DFT results

formula; case; functional; remark; result
amorphous In-Ga-Zn oxide (In:Ga:Zn = 4:1:1); "O atom (bonded to 3 In and 1 Zn; 2.80 Å from the defect) at an O vacancy (charge +2; the missing O was bonded to 2 In and 1 Ga; nearest metals Ga at 2.2 Å, In at 2.3 Å, In at 2.4 Å, Zn at 3.0 Å and In at 3.0 Å)"; HSE06 on r2SCAN geometries; "such values missed their lab check; a learned potential made the glass; includes a lasting rearrangement of the glass"; NQCC C_Q for ¹⁷O -3.03 MHz
amorphous ternary oxide containing gallium and zinc in a mole ratio of 1 to 5; "O atom (bonded to 1 Ga and 3 Zn; 3.56 Å from the defect) at interstitial H (charge +1; as a hydroxyl; nearest metals Zn at 2.3 Å, Zn at 2.3 Å, Zn at 2.5 Å, Zn at 2.6 Å and Zn at 2.6 Å)"; LAK on r2SCAN geometries; "such values missed their lab check; a learned potential made the glass; the sign means little, as η is near 1"; NQCC C_Q for ¹⁷O -2.33 MHz
amorphous Ga2O3; O atom (bonded to 3 Ga at 1.82 to 1.93 Å) (the lower in coupling of 2 such), defect-free, quenched sample 7; HSE06 on r2SCAN geometries; "such values missed their lab check; a learned potential made the glass"; NQCC C_Q for ¹⁷O 3.68 MHz
amorphous In-Ga-Zn oxide (In:Ga:Zn = 1:2:1); "O atom (of a hydroxyl; neighbours Zn at 1.98 Å (which has 4 O), Zn at 2.07 Å (4 O); H at 0.974 Å; 0.97 Å from the defect) at interstitial H (charge -1; as a hydroxyl; nearest metals Zn at 2.5 Å, Zn at 2.5 Å, Ga at 2.6 Å, Ga at 2.6 Å and Ga at 2.9 Å)"; LAK on r2SCAN geometries; "such values missed their lab check; a learned potential made the glass; metals trap two of the electrons, and in HSE06 such forms are almost never as stable as charge +1; includes a lasting rearrangement of the glass"; "NQCC C_Q for ¹⁷O -4.45 MHz; quadrupole asymmetry parameter η 0.51"
amorphous ternary oxide containing indium and gallium in a mole ratio of 2 to 1; "O atom (bonded to 2 In and 2 Ga; 2.89 Å from the defect) at an O vacancy (charge +2; the missing O was bonded to 3 In and 1 Ga; nearest metals In at 2.3 Å, Ga at 2.4 Å, In at 2.5 Å, In at 3.2 Å and Ga at 3.5 Å)"; LAK on r2SCAN geometries; "such values missed their lab check; a learned potential made the glass"; NQCC C_Q for ¹⁷O -5.63 MHz
amorphous In-Ga-Zn oxide (In:Ga:Zn = 10:1:1); "O atom (bonded to 3 In; 3.40 Å from the defect) at an O vacancy (charge 0; the missing O was bonded to 4 In; nearest metals In at 1.7 Å, In at 2.0 Å, In at 2.5 Å, In at 2.9 Å and Zn at 3.7 Å)"; r²SCAN; "such values missed their lab check; a learned potential made the glass"; "NQCC C_Q for ¹⁷O 4.03 MHz; quadrupole asymmetry parameter η 0.10"
amorphous mixed oxide of indium, gallium and zinc in the atomic proportions 1:4:1; "O atom (bonded to 2 In and 2 Ga; 3.54 Å from the defect) at an O vacancy (charge +2; the missing O was bonded to 3 Ga; nearest metals Ga at 2.4 Å, Ga at 2.8 Å, Ga at 2.9 Å, Ga at 3.2 Å and Ga at 3.3 Å)"; LAK on r2SCAN geometries; "such values missed their lab check; a learned potential made the glass; includes a lasting rearrangement of the glass"; NQCC C_Q for ¹⁷O 3.08 MHz
amorphous mixed oxide of indium, gallium and zinc in the atomic proportions 1:1:2; O atom (bonded to 1 Ga and 2 Zn at 1.82 to 1.89 Å) (the higher in coupling of 2 such), pristine, quenched model 7; HSE06 on r2SCAN geometries; "such values missed their lab check; a learned potential made the glass"; NQCC C_Q for ¹⁷O 5.86 MHz